Simulation summary

Q: What does DD-PBE0 on r²SCAN geometries give for an interstitial Co solute atom in organically modified silicate glass (SiCOH) with two methyl groups to every three Si (charge state q = -1, electron chemical potential at midgap, average over the cells' most stable sites) (remark: not checked against measurements; the glass is a bond-switching model)?
A: The solution energy relative to a free Co atom is 2.47 eV.

Q: What does r2SCAN meta-GGA give for phosphorus on Sc sites in the Al₃Sc(111) / N-terminated WC-type TaN(0001) coincidence interface (preferred site, area per solute 0.87 nm², surface cell ratio 1:4, relative rotation 0°, residual TaN strain -1.6% / -1.6%) (remark: an idealized interface, with no sites tried inside the TaN)?
A: The smallest P-Al spacing around the P solute is 2.47 Å, the smallest P-N spacing around the P solute is 3.33 Å, the net Bader charge of the P solute is -1.98 e and the Voronoi polyhedral volume of the P solute atom is 16.2 Å3.

Task: estimate the ωB97M-V//r²SCAN+rVV10 result for the reaction Hf(acac)2* + 2 F* → Hf vacancy + HfF2(acac)2(g) at a top Hf atom (originally bonded to 5 F and 1 O) on amorphous HfO₂ with 6.7 F/nm² (surface unit cell of 1.19 nm²) (remark: not checked against measurements; a state may be metastable; crowded by its periodic images; one patch of a glass that a learned potential made; the surface is metastable, as it has a lower form).
Answer: ΔE_des of the etch product 4.51 eV

Task: estimate the LAK on r²SCAN geometries result for an O atom (bonded to 1 In and 3 Zn; 2.88 Å from the defect) at an O vacancy holding one H (charge -1; as H on metal; the missing O was bonded to 1 In and 3 Zn; nearest metals Zn at 2.0 Å, Zn at 2.1 Å, Zn at 2.4 Å, In at 2.5 Å and Zn at 3.1 Å) in amorphous indium zinc oxide with an atomic In:Zn ratio of 1:3 (remark: such values missed their lab check; a learned potential made the glass; it may ionize in a larger cell; metals trap two of the electrons, and in HSE06 such forms are almost never as stable as charge +1; includes a lasting rearrangement of the glass).
Answer: ¹⁷O QCC (C_Q) -1.19 MHz

Q: What does rev-vdW-DF2//r²SCAN+rVV10 give for N/Cu(111) with 6.1 N atoms nm⁻² adsorbed on the originally clean surface (surface unit cell of 0.66 nm²) (remark: a rebuilt layer, which a real surface needn't reach; r2SCAN+rVV10 missed its lab check on level shifts)?
A: The work function Φ is 5.04 eV and the work-function difference, modified minus unmodified surface is -0.02 eV.

Q: What does HSE06 hybrid DFT give for wurtzite GaN with Mg on 33.3% of the cation sites and Ta on 16.7% of the cation sites (stress-free, one quasi-random Ga24Mg16Ta8N48 cell, single domain) (remark: the same calculation in r2SCAN+rVV10 missed its lab check)?
A: The d33 piezoelectric coefficient is 12.2 pm/V, the d31 piezoelectric coefficient is -4.1 pm/V, the d15 piezoelectric coefficient is -2.4 pm/V and the effective piezoelectric coefficient d33,f of a clamped film along c is 8.24 pm/V.

Q: What does r2SCAN meta-GGA give for H_i defect in amorphous In-Ga-Zn oxide, cation ratio In:Ga:Zn = 2:3:1 (q = +1, H attached to an O that binds In at 2.14 Å, 2.37 Å and 2.43 Å, with the second-nearest O 2.04 Å from H) (remark: a learned potential made the glass; this method's wavenumbers just missed their lab check)?
A: The ω(O-H), harmonic stretch is 3377 cm^-1, the O–H bond distance is 0.986 Å and the Bader charge of H is 0.61 e.

Task: estimate the r²SCAN+rVV10//rev-vdW-DF2 result for the reaction CH3CHC* → CH2CHC* + H* on Ir(111) (remark: the same calculation in rev-vdW-DF2 missed its lab check).
Answer: activation energy (Ea) relative to the adsorbed reactant state 0.74 eV

Q: What does harmonic transition-state theory on r²SCAN+rVV10//rev-vdW-DF2 give for dissociation of adsorbed SiH₂CH₃ into SiHCH₃* and H* on Si-terminated C54 TiSi₂(111) (remark: the same calculation in rev-vdW-DF2 missed its lab check on barriers)?
A: The lg(k_fwd/s⁻¹) at 200 °C is 9.4, the lg(k_fwd/s⁻¹) at 300 °C is 9.9, the lg(k_fwd/s⁻¹) at 400 °C is 10.3 and the common logarithm of the rate constant of the back reaction in s⁻¹ per site, at 300 °C and unit coverages is 7.9.

Q: What does RPBE + a wind-force scattering model give for the jump of one matrix silicon atom into an adjacent vacant silicon site in TaSi₂ in #180 (jump vector (0.32, 0.63, 0) in fractional coordinates, jump length 2.62 Å) (remark: the same calculation in r2SCAN missed its lab check; the calculated sign isn't robust; its sign is often wrong in transition metals)?
A: The K (= Z*w·ρ, j ∥ jump direction, negative along the electron flow) is 3 μΩ·cm.

Q: What does a collision-limit estimate on CCSD(T)//PBE0-D3(BJ) give for the gas-phase reaction BiH2(SH) → BiH2 + SH (remark: not checked against measurements)?
A: The log10(k∞,max/s⁻¹) at 200 °C is -7.4, the log10(k∞,max/s⁻¹) at 300 °C is -3.2 and the log10(k∞,max/s⁻¹) at 400 °C is -0.2.

Task: estimate the r²SCAN on r²SCAN+rVV10 geometries result for the reaction Si-Si + H2O → Si-OH + H-Si of one molecule with one Si-Si bond in hydrogenated silicon-rich silicon nitride (SRN, a-SiN:H, H atomic fraction 13%) represented by Si₅₂N₅₆H₁₆ (selected typical bond: 2.34 Å, target Si coordination: 3 N and 1 Si, leaving Si coordination: 2 N and 2 Si, angles to the bond at the leaving atom: 98°, 118°, 121°) (remark: the same calculation in r2SCAN+rVV10 missed its lab check on reaction energies; the glass is a bond-switching model).
Answer: reaction energy relative to the gas-phase molecule and the pristine glass (negative = exothermic) 0.38 eV

Q: What does transition-state theory on r²SCAN+rVV10 give for one CO molecule in amorphous phosphosilicate with a 1:8 phosphorus-to-silicon atom ratio (represented by Si₃₂P₄O₇₄) (bottleneck geometry for a single cell: centre to nearest atom of the empty glass 2.22 Å, ring composition 9 Si, 1 P and 10 O, shortest guest–glass separation C···O 2.46 Å) (remark: not checked against measurements; the glass is a bond-switching model; uncertain by an order of magnitude or more; a real film may be far more permeable)?
A: The log₁₀[P/(mol m⁻¹ s⁻¹ Pa⁻¹)] (that cell, dilute gas, 25 °C) is -31.4, the log₁₀[P/(mol m⁻¹ s⁻¹ Pa⁻¹)] (that cell, dilute gas, 200 °C) is -25.5, the log₁₀[P/(mol m⁻¹ s⁻¹ Pa⁻¹)] (that cell, dilute gas, 400 °C) is -22.5 and the log₁₀[P/(mol m⁻¹ s⁻¹ Pa⁻¹)] (that cell, dilute gas, 900 °C) is -19.3.

Q: What does r²SCAN+rVV10 give for perovskite SrTiO3 with 1 Y for Sr and 1 Al for Ti in 8 formula units (one quasi-random cell, stress-free, space group P1) (remark: not checked against measurements)?
A: The O contribution to the valence band maximum is 0.97, the fractional contribution of titanium to the conduction band edge is 0.93 and the fractional contribution of oxygen to the conduction band edge is 0.05.

Task: estimate the HSE06 ΔSCF on r²SCAN geometries result for an In atom (with a share of the trapped electrons; neighbours O at 2.07, 2.14, 2.20, 2.28 and 2.43 Å; nearest metal In at 2.85 Å; 1.89 Å from the defect) at an O vacancy holding one H (charge -1; as H on metal; the missing O was bonded to 3 In; nearest metals In at 1.9 Å, In at 1.9 Å, In at 2.0 Å, Zn at 2.9 Å and Ga at 3.5 Å) in melt-quenched amorphous InGaZnO₄ (quench rate 3 K/ps) (remark: not checked against measurements; a learned potential made the glass; metals trap two of the electrons, and in HSE06 such forms are almost never as stable as charge +1; includes a lasting rearrangement of the glass; without the cell's charged background, about 0.2 eV higher per unit of positive charge).
Answer: In 3d core-level shift (CLS) from the mean In binding energy in the pristine film -0.55 eV

Task: estimate the r²SCAN+rVV10 with spin–orbit coupling result for free-standing 2H-MoSe₂ monolayer with an O interstitial inside the layer (remark: such values missed their lab check).
Answer: (+/0) thermodynamic transition level above the valence band edge -0.34 eV, (+/0) thermodynamic transition level below the conduction band edge 1.81 eV, position of the +1/0 defect transition level relative to E_vac -5.82 eV, (0/-) thermodynamic transition level above the valence band edge 1.74 eV, (0/-) thermodynamic transition level below the conduction band edge -0.28 eV and position of the 0/-1 defect transition level relative to E_vac -3.74 eV